First-principles data

Task: estimate the r²SCAN result for RhPd2Cu (P4/mmm).
Answer: reflectivity at 450 nm 65 %, reflectivity at 550 nm 70 %, reflectivity at 633 nm 73 % and reflectivity at 650 nm 73 %

Task: estimate the r²SCAN result for Ba3Co4Ga4 (I-42m).
Answer: Ba 5d PDOS at EF (states/eV/Ba atom) 0.39, Co 3d PDOS at EF (states/eV/Co atom) 0.75, Ga 4s PDOS at EF (states/eV/Ga atom) 0.035 and Ga 4p PDOS at EF (states/eV/Ga atom) 0.43

Task: estimate the r²SCAN result for Pm3AgO6 (P-1).
Answer: average partial charge on silver by Bader partitioning 1.12 e, average partial charge on promethium by Bader partitioning 2.19 e and average partial charge on oxygen by Bader partitioning -1.28 e

Task: estimate the r²SCAN result for Sc3CuN (Cmcm).
Answer: μ_0M_s 0.19 T and degree of spin polarisation at the Fermi energy 28 %

Q: What does r2SCAN+rVV10 give for CsTlAgTe2 (C2/m)?
A: The total DOS at the Fermi energy calculated with SOC is 0.15 per eV per atom.

Task: estimate the r2SCAN+SOC result for Fr3KTe2 (P-4m2).
Answer: r2SCAN gap with SOC 1.70 eV

Task: estimate the r2SCAN+rVV10 result for Hf3NbS8 (R-3m).
Answer: average atomic basin volume of hafnium from Bader analysis 12.0 Å^3, average atomic basin volume of niobium from Bader analysis 12.4 Å^3 and average atomic basin volume of sulfur from Bader analysis 27.1 Å^3

Q: What does r2SCAN+U+rVV10 give for Na2CuHgBr6 (P1)?
A: The average partial charge on sodium by Bader partitioning is 0.87 e, the average partial charge on copper by Bader partitioning is 0.81 e, the average partial charge on mercury by Bader partitioning is 0.73 e and the average partial charge on bromine by Bader partitioning is -0.55 e.